1. gas-phase reaction RhF6 + HCl → RhClF5 + HF: ωB97X-D3(BJ) first reactant's reacting Rh–F bond length 1.81 angstrom, Mayer bond order of the first reactant's reacting rhodium–fluorine bond 0.90, Rh Hirshfeld charge (first reactant) 1.05 e, r(H-Cl) for the reacting bond of reactant 2 1.28 angstrom, H–Cl Mayer bond order in the second reactant (reacting bond) 0.99